First-principles data

1. anti-NiAs-type niobium(III) nitride, uniaxial [112̄0] strain of -1.5%: optPBE-vdW calculated bandgap energy 0.00 eV; vs expt.: unstrained NbN (δ, cubic, Fm-3m): band gap 0 eV (a metal, no gap)
2. Sr₂SnI₆ (No. 166): PET-OMAD-S+D3(BJ) (machine-learned potential) bulk modulus K 16 GPa